Calculated properties

amorphous multicomponent oxide with In, Ga and Zn cations in a mole ratio of 1:3:2, Zn atom (bonded to 5 O; 3.85 Å from the defect) at an O vacancy holding one H (charge +1; as H on metal; the missing O was bonded to 1 In and 2 Ga; nearest metals Ga at 1.8 Å, In at 2.1 Å, Ga at 2.8 Å, Ga at 3.2 Å and Ga at 3.2 Å); r²SCAN (remark: not checked against measurements; a learned potential made the glass; without the cell's charged background, about 0.2 eV higher per unit of positive charge; with the core hole its sign may differ); initial-state Zn 1s core-level shift (CLS) from the mean Zn binding energy in the defect-free film: 0.20 eV; initial-state zinc 1s core-electron binding energy minus that of the same atom without the defect: -0.17 eV
S substituting for Sc at the coincidence interface of Al3Sc(111) with Ru(0001), one solute atom per 0.87 nm², matched at 3:13 surface cells, rotated by 16.1°, Ru strained by 2.7% and 2.7%; r²SCAN (remark: this method missed its lab check; an idealized interface, with no sites tried inside the Ru; the conductor would break within itself first); solute-induced change in the work of separation per solute atom in the Rice-Wang model, solute on the Al₃Sc side after fracture (negative = embrittling): -0.81 eV; ΔW_sep (solute on the Al₃Sc fracture surface): -0.15 J/m²
amorphous multicomponent oxide with In, Ga and Zn cations in a mole ratio of 2:1:2, O atom (bonded to 1 In, 1 Ga and 1 Zn; 2.18 Å from the defect) at interstitial H (charge +1; as a hydroxyl; nearest metals Ga at 2.3 Å, Zn at 2.4 Å, Ga at 2.5 Å, Ga at 2.9 Å and In at 3.3 Å); LAK on r2SCAN geometries (remark: such values missed their lab check; a learned potential made the glass; includes a lasting rearrangement of the glass); ¹⁷O quadrupolar coupling constant C_Q: 4.79 MHz
low-density non-crystalline InGaZnO₄ (mass density 4.75 g/cm³), Zn atom (bonded to 4 O; 3.95 Å from the defect) at an O vacancy holding one H (charge +1; as H on metal; the missing O was bonded to 2 In, 1 Ga and 1 Zn; nearest metals Zn at 2.1 Å, Ga at 2.2 Å, In at 2.6 Å, In at 2.7 Å and Ga at 3.3 Å); r²SCAN (remark: not checked against measurements; a learned potential made the glass; without the cell's charged background, about 0.2 eV higher per unit of positive charge; with the core hole its sign may differ); initial-state Zn 1s core-level shift (CLS) from the mean Zn binding energy in the defect-free film: -0.15 eV; initial-state zinc 1s core-electron binding energy minus that of the same atom without the defect: 0.08 eV
slab model of the orthorhombic Pbcn Hf₀.₅Zr₀.₅O₂ (001) surface (free-standing, 8 cation layers), 5.0 x 5.7 x 5.2 Å reference cell for hkl, interleaved Hf and Zr planes, uncovered surfaces; r2SCAN on r2SCAN+rVV10 geometries (remark: not checked against measurements); E_surf (mean of both faces): 1.7 J/m²; E − E(bulk monoclinic P21/c): 485.2 meV per cation; energy of the uncleaved crystal above the bulk monoclinic phase (space group P21/c): 107.5 meV per cation; abs. face-to-face vacuum-level offset: 0.00 eV
cuprite (Cu₂O), Cl on the O site next to an O vacancy, charge -1, atom: Cl with 5 Cu at 2.15 to 2.72 Å, part of the defect; r²SCAN; ground-state q_Bader(Cl): -0.65 e
Te + Os system (two neutral atoms in free space), collision: head-on, energy: CM frame, electronic state: lowest found; scalar-relativistic CCSD(T) (remark: not checked against measurements); internuclear separation at closest approach for E = 300 eV: 1.010 Å
gaseous SiCl3(OtBu), name: (tert-butoxy)trichlorosilane; ωB97X-D3(BJ); zero-point vibrational energy: 3.633 eV
Ga-substituted Mo(110) with 25% Ga in the first atomic layer; r2SCAN+rVV10 (remark: the added element's arrangement is assumed); d-band center position of Mo in the first atomic layer, with EF as zero: -0.10 eV
beta-Ga2O3 in C2/m, Fe on Ga's site, in its lowest form at each charge; r²SCAN (remark: one charge would lose its carrier to a band; not checked against measurements); charge-state transition level (-/0) referenced to the VBM: 3.16 eV; pressure dependence of the (0/-1) level above EV, d(ET − EV)/dP: 22 meV/GPa; pressure coefficient of the energy separation from the (0/-1) level up to the CBM: 23 meV/GPa [experiment: Ga2O3 (β, C2/m): defect level below the conduction band = 0.8 eV (for Fe, deep acceptor, mainly on octahedral Ga(II) site)]
CH₃O/Ir(111); r2SCAN+rVV10//rev-vdW-DF2 (remark: the same calculation in rev-vdW-DF2 missed its lab check); formation energy E_f with respect to gaseous CH₄, H₂O and H₂: 1.09 eV
Be + Al system (two neutral atoms in free space), lowest electronic state found, classical scattering, repulsive part of the potential, vs. center-of-mass energy; scalar-relativistic PBE0 (remark: not checked against measurements); transport cross section at 100 eV: 1.55 Å²; transport cross section at 300 eV: 0.732 Å²; transport cross section at 1000 eV: 0.266 Å²; transport cross section at 3000 eV: 0.0832 Å²